We ran r2SCAN on Li2CuP (P63/mmc) and found that its elongation of the equilibrium shape is 1, its flatness of the equilibrium shape is 1.74, its share of the equilibrium shape on its main form of face is 43 %, its mean surface energy of the equilibrium shape is 0.69 J/m², its formation energy of a 5 nm particle is -0.556 eV per atom and its sphericity of the equilibrium shape is 0.86.
We ran r2SCAN on Ni2Ga3 (P-3m1) and found that its elongation of the equilibrium shape is 1.13, its flatness of the equilibrium shape is 1, its share of the equilibrium shape on its main form of face is 48 %, its mean surface energy of the equilibrium shape is 1.43 J/m², its formation energy of a 5 nm particle is -0.268 eV per atom and its sphericity of the equilibrium shape is 0.92.
When PtAu (No. 166) is calculated with r2SCAN, the elongation of the equilibrium shape is 1, the flatness of the equilibrium shape is 1.027, the mean surface energy of the equilibrium shape is 1.33 J/m², the formation energy of a 5 nm particle is 0.198 eV per atom and the sphericity of the equilibrium shape is 0.93.
We ran r2SCAN on HfNiGe (No. 62) and found that its elongation of the equilibrium shape is 1.01, its flatness of the equilibrium shape is 1.07, its share of the equilibrium shape on its main form of face is 24 %, its mean surface energy of the equilibrium shape is 2.01 J/m², its formation energy of a 5 nm particle is -0.525 eV per atom and its sphericity of the equilibrium shape is 0.95.
When ScRuP (P-62m) is calculated with r2SCAN, the elongation of the equilibrium shape is 1, the flatness of the equilibrium shape is 1.087, the mean surface energy of the equilibrium shape is 1.79 J/m², the formation energy of a 5 nm particle is -1.077 eV per atom and the sphericity of the equilibrium shape is 0.93.
When AlB2-type TiB2 is calculated with r2SCAN, the elongation of the equilibrium shape is 1, the flatness of the equilibrium shape is 1.06, the mean surface energy of the equilibrium shape is 3.36 J/m², the formation energy of a 5 nm particle is -0.883 eV per atom and the sphericity of the equilibrium shape is 0.92.
We ran r2SCAN+rVV10 on La4As3Se (No. 139) and found that its elongation of the equilibrium shape is 1.02, its flatness of the equilibrium shape is 1, its mean surface energy of the equilibrium shape is 0.777 J/m², its formation energy of a 5 nm particle is -1.783 eV per atom and its sphericity of the equilibrium shape is 0.81.
When Bi5Ru2O12 (No. 12) is calculated with r2SCAN, the elongation of the equilibrium shape is 1.14 and the mean surface energy of the equilibrium shape is 0.48 J/m².
When Ta3Ga (No. 63) is calculated with r2SCAN, the elongation of the equilibrium shape is 1.02, the flatness of the equilibrium shape is 1.06, the share of the equilibrium shape on its main form of face is 28.5 %, the mean surface energy of the equilibrium shape is 2.40 J/m², the formation energy of a 5 nm particle is 0.221 eV per atom and the sphericity of the equilibrium shape is 0.96.
We ran r2SCAN on TiCo2Be (No. 225) and found that its elongation of the equilibrium shape is 1, its flatness of the equilibrium shape is 1, its share of the equilibrium shape on its main form of face is 44 %, its mean surface energy of the equilibrium shape is 3.051 J/m², its formation energy of a 5 nm particle is -0.097 eV per atom and its sphericity of the equilibrium shape is 0.97.
When AgInTe2 (I-42d) is calculated with r2SCAN+rVV10, the elongation of the equilibrium shape is 1.18, the flatness of the equilibrium shape is 1, the share of the equilibrium shape on its main form of face is 41 %, the mean surface energy of the equilibrium shape is 0.41 J/m², the formation energy of a 5 nm particle is -0.215 eV per atom and the sphericity of the equilibrium shape is 0.927.
We ran r2SCAN on Ba2SrOsO6 (No. 2) and found that its elongation of the equilibrium shape is 1.18, its flatness of the equilibrium shape is 1.02, its share of the equilibrium shape on its main form of face is 15 %, its mean surface energy of the equilibrium shape is 0.899 J/m², its formation energy of a 5 nm particle is -2.337 eV per atom and its sphericity of the equilibrium shape is 0.93.
When Rb2Pb2Te3 (No. 15) is calculated with r2SCAN+rVV10, the elongation of the equilibrium shape is 1.04, the flatness of the equilibrium shape is 1.04, the share of the equilibrium shape on its main form of face is 20 %, the mean surface energy of the equilibrium shape is 0.28 J/m², the formation energy of a 5 nm particle is -0.714 eV per atom and the sphericity of the equilibrium shape is 0.947.
When Ti2In2N (No. 166) is calculated with r2SCAN+rVV10, the elongation of the equilibrium shape is 1, the flatness of the equilibrium shape is 1.28, the share of the equilibrium shape on its main form of face is 54 %, the mean surface energy of the equilibrium shape is 1.189 J/m², the formation energy of a 5 nm particle is -0.805 eV per atom and the sphericity of the equilibrium shape is 0.87.
We ran r2SCAN on Ta3Ag2N (No. 213) and found that its elongation of the equilibrium shape is 1, its flatness of the equilibrium shape is 1, its mean surface energy of the equilibrium shape is 2.17 J/m², its formation energy of a 5 nm particle is -0.031 eV per atom and its sphericity of the equilibrium shape is 0.98.
We ran r2SCAN+rVV10 on Li4Ba3As4 (No. 71) and found that its elongation of the equilibrium shape is 1.06, its flatness of the equilibrium shape is 1.045, its share of the equilibrium shape on its main form of face is 28 %, its mean surface energy of the equilibrium shape is 0.75 J/m², its formation energy of a 5 nm particle is -0.986 eV per atom and its sphericity of the equilibrium shape is 0.95.
When NaInW2O8 (P2/c) is calculated with r2SCAN+rVV10, the elongation of the equilibrium shape is 1.33, the flatness of the equilibrium shape is 1.13, the share of the equilibrium shape on its main form of face is 20 %, the mean surface energy of the equilibrium shape is 0.81 J/m², the formation energy of a 5 nm particle is -2.221 eV per atom and the sphericity of the equilibrium shape is 0.92.
When tetragonal TlSe is calculated with r2SCAN+rVV10, the elongation of the equilibrium shape is 1.51, the flatness of the equilibrium shape is 1, the share of the equilibrium shape on its main form of face is 40 %, the mean surface energy of the equilibrium shape is 0.38 J/m², the formation energy of a 5 nm particle is -0.285 eV per atom and the sphericity of the equilibrium shape is 0.94.
We ran r2SCAN on Sr3Cu2O6 (No. 139) (remark: with most of the surface rearranged) and found that its elongation of the equilibrium shape is 1, its flatness of the equilibrium shape is 1.268, its mean surface energy of the equilibrium shape is 0.78 J/m², its formation energy of a 5 nm particle is -1.894 eV per atom and its sphericity of the equilibrium shape is 0.90.
When PdAl2 (No. 225) is calculated with r2SCAN (remark: with most of the surface rearranged), the elongation of the equilibrium shape is 1, the flatness of the equilibrium shape is 1, the mean surface energy of the equilibrium shape is 1.17 J/m², the formation energy of a 5 nm particle is -0.474 eV per atom, the sphericity of the equilibrium shape is 0.95 and the share of the equilibrium shape on {100} is 0.0 %.
We ran r2SCAN on cherepanovite (RhAs) and found that its elongation of the equilibrium shape is 1.11, its flatness of the equilibrium shape is 1.09, its share of the equilibrium shape on its main form of face is 37 %, its mean surface energy of the equilibrium shape is 0.857 J/m², its formation energy of a 5 nm particle is -0.415 eV per atom and its sphericity of the equilibrium shape is 0.93.
We ran r2SCAN on SrCa2Cu2 (No. 36) and found that its elongation of the equilibrium shape is 1.29, its flatness of the equilibrium shape is 1.21, its share of the equilibrium shape on its main form of face is 35 %, its mean surface energy of the equilibrium shape is 0.54 J/m², its formation energy of a 5 nm particle is 0.066 eV per atom and its sphericity of the equilibrium shape is 0.91.
When RuNbO4 (No. 109) is calculated with r2SCAN, the elongation of the equilibrium shape is 1.31, the flatness of the equilibrium shape is 1, the share of the equilibrium shape on its main form of face is 54 %, the mean surface energy of the equilibrium shape is 1.26 J/m², the formation energy of a 5 nm particle is -1.996 eV per atom and the sphericity of the equilibrium shape is 0.89.
We ran r2SCAN on rock-salt ThC (No. 225) and found that its elongation of the equilibrium shape is 1, its flatness of the equilibrium shape is 1, its share of the equilibrium shape on its main form of face is 100 %, its mean surface energy of the equilibrium shape is 0.882 J/m², its formation energy of a 5 nm particle is -0.255 eV per atom and its sphericity of the equilibrium shape is 0.81.